DFT results

formula; symmetry; system; theory; remark; surface energy γ [J/m2]
Ag2GeTe3; #9; (010) surface, 6.7 Å film; r2SCAN; -; 0.28
LaIr2Ga2; #129; (100) surface, 4.3 Å film; PBEsol; -; 1.37
Y5PtZn4; #123; (110) surface, 10.0 Å film; HSEsol; doubtful: it includes the strain energy of another functional's geometry; 1.25
YHOS; #11; (010) surface, 3.9 Å film; MACE-MPA-0 (machine-learned potential); -; 0.56